We ran harmonic transition-state theory on RPBE//rev-vdW-DF2 on the reaction Ir(CH2CH)(acac)* → Ir(acac)* + CH2CH* on Ir(100) (acac: acetylacetonate) and found that its log₁₀ of the forward rate constant kf (s⁻¹) at 200 °C is 8.9, its log₁₀ of the forward rate constant kf (s⁻¹) at 300 °C is 9.8, its log₁₀ of the forward rate constant kf (s⁻¹) at 400 °C is 10.5 and its log10 of the backward rate constant in site⁻¹ s⁻¹ at 300 °C and unit coverages is 7.9. We ran RPBE on r2SCAN geometries on Ag_Ru in a-Ru₇₂B₂₈ (site-averaged) (remark: not checked against measurements; a learned potential made the glass; only 2 sites gave a value; sites were chosen for an easy hop of the host's atom) and found that its energy barrier for hopping into an adjacent Ru vacancy is 0.40 eV. We ran ωB97M-V//r2SCAN+rVV10 with a CCSD(T) cluster correction on the etch step (*O)SiF3 + HF(g) → *OH + SiF4(g) (HF breaking the last Si-O back bond; once the site has reacted with 2 HF) on a-SiO₂, surface OH number density = 4.1 per nm² (one Si at the site coordinated before the step to F at 1.56, 1.57 and 1.57 Å and O at 1.60 Å, 1.45 nm² simulation cell) (remark: r2SCAN+rVV10 missed its lab check on barriers; a lower path may exist; one patch of a glass that a learned potential made; one site of one small amorphous model; the surface is metastable, as it has a lower form) and found that its forward activation barrier starting from the adsorbed reactant is 1.53 eV. We ran HSE on Si on Ga's site with added H near the interface of Al2O3 on GaN(0001) (0.9 Å into the GaN from its (0001) gallium-face interface with Al₂O₃ (interface 1)) (remark: one site in one model) and found that its integrated spin density in charge state 0 is 0.00 Bohr magnetons. We ran GGA-PBEsol on Si migration by the interstitial mechanism in BN in F-43m (path: the lowest for long-range travel, charge +2) (remark: a rival form or path lies close; not checked against measurements) and found that its activation volume for migration (positive when the barrier increases with pressure) is -1.6 Å³, its minimum ∂Em/∂ε_biax over orientations, (001) plane, tensile strain positive is 19 meV/%, its strain derivative of the migration barrier for biaxial strain in the (001) plane (tensile positive), maximum over orientations is 137 meV/%, its smallest signed change in migration barrier per unit tensile strain over all orientations, uniaxial stress along [110] is -92 meV/% and its (∂Em/∂ε)_max over orientations, uniaxial stress along [110], tension positive is 165 meV/%. We ran harmonic transition-state theory on r2SCAN+rVV10//rev-vdW-DF2 on scission of surface-bound Mo(CH₂CHCHCH₂)₃ into surface-bound Mo(CH₂CHCHCH₂)₂ and CH₂CHCHCH₂ on Mo(110) predosed with O to 11.4 atoms/nm² (A = 1.75 nm²) (remark: the same calculation in rev-vdW-DF2 missed its lab check on clean surfaces' barriers; the layer has a lower arrangement that the search missed; the barrier may be far too high, as the path may not begin at the reactant's lowest pose; the layer rearranges into a higher form than its reference, and a lower one may exist; only an estimate, as no saddle converged; may be too fast, as any rise to the separated fragments isn't counted) and found that its log₁₀ of the forward rate constant kf (s⁻¹) at 200 °C is -7.1, its log₁₀ of the forward rate constant kf (s⁻¹) at 300 °C is -3.5 and its log₁₀ of the forward rate constant kf (s⁻¹) at 400 °C is -0.9. When a Zn atom (in CH3Zn; bonded to C, and to 3 Co of the surface) of reacted ZnMe2 (split into CH3Zn (on Co) and CH3 (on Co)) on bare Co(0001) (coverage 1.19 per nm²) is calculated with PBEsol ΔSCF on r2SCAN+rVV10 geometries (remark: not checked against measurements; other products may be lower), the core-level Zn 2p3/2 binding-energy shift (relative to Zn bonded to 2 C in gaseous ZnMe2, after adding the adsorbate-free surface's work function) is -2.47 eV. When a Si atom (in SiH3; bonded to 3 H, and to N of the surface) of the adsorbed product of the step Si2H6 → SiH3* + SiH3* on clean TiN(100) surface (at a coverage of 0.86/nm²) is calculated with PBEsol ΔSCF on r2SCAN+rVV10 geometries (remark: not checked against measurements; the product may have lower forms), the work-function-corrected Si 2p3/2 BE shift (adsorbate-free surface Φ added) relative to Si bonded to 3 H and Si in gas-phase Si₂H₆ is -2.09 eV. We ran r²SCAN on an O atom (bonded to 2 Ga and 1 Zn; 3.55 Å from the defect) at interstitial H (charge -1; as H on metal; nearest metals Zn at 1.6 Å, Zn at 1.8 Å, Zn at 2.9 Å, In at 3.3 Å and Ga at 3.5 Å) in amorphous oxide with a metal composition of In:Ga:Zn = 1:2:1 (remark: such values missed their lab check; a learned potential made the glass; usually not the lowest form at this charge; includes a lasting rearrangement of the glass) and found that its ¹⁷O quadrupolar coupling constant C_Q is 3.94 MHz and its EFG asymmetry parameter η is 0.84. We ran PBEsol on r2SCAN geometries on the recoil ejection of HfF from the surface of reconstructed bare m-HfO₂ (001), with O swapped for 2 F at 0.9 nm⁻² (whole-group outward normal kick of HfF (shared ligands counted), surface bonds 5 Hf-O + 1 F-Hf, Hf depth 1.20 Å below the highest atom, 1.06 nm² cell at 0 K) (remark: not checked against measurements) and found that its energy to remove a neutral HfF fragment to infinity without any relaxation is 22.39 eV. When the reaction SiH2Cl2(g) → SiHCl2* + H* (dissociative adsorption) at two top atoms that face each other across a trough (bare Si and bare Si) on otherwise H-terminated Si(110) (surface supercell of 1.25 nm²) is calculated with RPBE//r2SCAN+rVV10 (remark: r2SCAN+rVV10 missed its lab check on barriers; a barrierless path may exist), the surface reaction barrier from the adsorbed reactant, E_act is 0.20 eV, the ΔETS with reactants at infinite separation as reference is 0.42 eV, the reverse activation energy is 2.07 eV and the overall energy barrier (largest rise from any state to a later one) is 0.42 eV. When Sc on Al's site next to a vacancy of N in wurtzite AlN in P63mc (charge +2, spin 1/2, about Cs symmetry, nucleus: Al with 3 N at 1.82 to 1.84 Å, 3.25 Å from the atom with the most spin, mean of 2 alike) is calculated with HSE (remark: the isotropic part lacks core polarization), the principal ²⁷Al hyperfine coupling of smallest magnitude is 31.8 MHz, the intermediate-magnitude principal value of the ²⁷Al hyperfine tensor is 32.2 MHz and the ²⁷Al principal hyperfine constant Aii (largest in magnitude) is 70.0 MHz. We ran r²SCAN on an O atom (bonded to 3 Ga and 1 Zn; 3.12 Å from the defect) at an O vacancy holding one H (charge +1; as H on metal; the missing O was bonded to 1 In, 2 Ga and 1 Zn; nearest metals Ga at 1.8 Å, Zn at 2.1 Å, Ga at 2.3 Å, In at 2.4 Å and Ga at 3.5 Å) in amorphous oxide with a metal composition of In:Ga:Zn = 1:4:1 (remark: not checked against measurements; a learned potential made the glass; without the cell's charged background, about 0.2 eV higher per unit of positive charge; with the core hole its sign may differ) and found that its initial-state contribution to the O 1s binding energy shift from the average over O atoms in the defect-free film is 0.02 eV and its initial-state ΔBE(O 1s) vs. the same atom without the defect is 0.17 eV. We ran HSE on the Cl–Ca complex (Cl_O–Ca_Al) in α-Al₂O₃ in R3̄c, No. 167 (charge +1, spin 1/2, about C1 symmetry, nucleus: O with 4 Al at 1.84 to 1.98 Å, 2.76 Å from the atom with the most spin) and found that its integrated p spin density inside the atomic PAW sphere is 0.021 electrons. We ran TASK on O interstitial near the SiO₂/Si₃N₄ interface (site in a-SiO₂ at 0.5 Å from interface no. 2, coordinated by 2 Si in the +2 state and by 2 Si in the -2 state) (remark: one site in one model; one charge is only metastable; includes a wider rearrangement of the stack; the defect moves or rebonds away from this site; not converged with the cell's size; the same calculation in HSE06 missed its lab check) and found that its Et − Ev (+2/+1), a-Si₃N₄ is -0.23 eV. We ran PBEsol ΔSCF on r2SCAN+rVV10 geometries on an F atom (bonded to C, and to Ti of the surface) of intact adsorbed CF3 on clean (001)-oriented C54 TiSi₂ surface (at a coverage of 0.64/nm²) (remark: not checked against measurements; the thin slab distorts; the surface is metastable, as it has a lower form) and found that its ΔBE(F 1s) vs. F bonded to H in HF(g) (adsorbate-free surface work function Φ added) is -3.25 eV.